Calculated properties

| crystal | symmetry | functional | result |
|---|---|---|---|
| orthorhombic K3Yb(BO3)2 | Pnnm | r2SCAN | CBM effective mass 24.00 m₀ |
| rhombohedral MnRh4Ga3 | R-3m | r2SCAN | colour parameter L* 75; CIE 1976 a* coordinate -1; colour coordinate b* 1; chroma (C*ab) 1 |
| orthorhombic Ir5Ga2Si | Pbam | r2SCAN | dNN(Ir–Si) 2.39 Å; dNN(Ir–Ga) 2.52 Å |
| Heusler Co2NbAl | Fm-3m | r2SCAN | V/N 13.1 Å³ per atom |
| orthorhombic CaAg3Al2 | Cmmm | r2SCAN | abs(CQ) for Al 3.74 MHz; highest ν_NQR(Al) 1.03 MHz |
| triclinic C18H11ClN2S | P-1 | r2SCAN+rVV10 | hole effective mass at 3° from the b axis 6.8 m₀; hole mass along an axis tilted 9° from [101] 40 m₀ |
| tetragonal BaPuTi2O6 | P4/mmm | r2SCAN+U | dNN(Ti–O) 1.93 Å; dNN(Pu–O) 2.69 Å; dNN(Ba–O) 2.81 Å |
| monoclinic Rb3Nd2PmS6 | C2/m | r2SCAN+rVV10 | effective mass of holes in the b direction 0.71 m₀; effective mass of holes in the a direction 0.72 m₀; effective mass of holes along c* 3.9 m₀ |